First-principles data

We ran PBE on NbSnCaLiO6 [F-43m] (remark: doubtful: it includes the strain energy of another functional's geometry) and found that its energy of formation is -2.2 eV per atom.
When Ru3CoNi8 [Pmmm] is calculated with PBEsol, the energy of formation is 0.2 eV per atom.
When NbSc2CaO6 [R32] is calculated with vdW-DF-cx (remark: doubtful: it includes the strain energy of another functional's geometry), the energy of formation is -3.3 eV per atom.
When ordered Na0.5Li0.5Ti2O3 [P-3m1] is calculated with PBE, the energy of formation is -2.5 eV per atom.
When AlZr2C MAX phase [P63/mmc] is calculated with LDA (remark: doubtful: it includes the strain energy of another functional's geometry), the energy of formation is -0.7 eV per atom.
We ran PET-OMat-S+D3(BJ) (machine-learned potential) on NbBiBr8 [C2/m] and found that its energy of formation is -1.0 eV per atom.
When HfAl2SrO6 [I-42m] is calculated with SevenNet-l3i5 (machine-learned potential), the energy of formation is -3.0 eV per atom.
We ran MACE-MPA-0 (machine-learned potential) on Mg3PbSe2Te2 [Cm] and found that its energy of formation is -0.9 eV per atom.
When MgCdCu2O4 [Pm] is calculated with PBEsol, the energy of formation is -1.1 eV per atom.
When ordered GeS0.25Te0.75 [Pm] is calculated with r2SCAN+rVV10, the energy of formation is -0.1 eV per atom.
We ran PBE on Mn4MgGe [Pmc21] and found that its energy of formation is 0.1 eV per atom.
When PbGe3O8 [Cmmm] is calculated with PBE, the energy of formation is -1.3 eV per atom.